DFT results

## reaction Ru(EtCp)2* + O* → Ru(cyclo[C(CHCH3)CHCHCHCH])(EtCp)* + OH* on Ru(10-11)
harmonic transition-state theory on RPBE//rev-vdW-DF2 results
remark: a lower path, on which other bonds change too, may exist; the barrier may be too low, as DFT didn't follow the whole path
log10 of the forward rate constant in s⁻¹ at 200 °C, per site at unit coverages: -4.2
log10 of the forward rate constant in s⁻¹ at 300 °C, per site at unit coverages: -1.2
log10 of the forward rate constant in s⁻¹ at 400 °C, per site at unit coverages: 1.0
log10 of the reverse rate constant in s⁻¹ at 300 °C, per site at unit coverages: -9.6

## the reaction MoCp(CO)2(NO)* + H* → Mo(CO)2(NO)* + CpH* on Mo(110)
harmonic transition-state theory on RPBE//rev-vdW-DF2 results
remark: only an estimate, as no saddle converged
log10 of the forward rate constant in s⁻¹ at 200 °C, per site at unit coverages: -29.2
log10 of the forward rate constant in s⁻¹ at 300 °C, per site at unit coverages: -21.6
log10 of the forward rate constant in s⁻¹ at 400 °C, per site at unit coverages: -16.3
log10 of the reverse rate constant in s⁻¹ at 300 °C, per site at unit coverages: -12.1